| crystal | space group | case | functional | result |
|---|---|---|---|---|
| CrGeO4 | #109 | (110) surface, film thickness 4.4 Å | r²SCAN+rVV10 | magnetic moment 0.33 μB/atom |
| FePdNi3 | #2 | (001) surface, film thickness 10.7 Å | EAM (force field) | surface energy 1.94 J/m2 |